Calculated properties

* MnAl2Ge in Cmcm: DFT (PBEsol) net spin moment 0.1 μ_B/atom
* Pt3Co3Ni4 in P3m1: MACE-MPA-0 (machine-learned potential) K0 217 GPa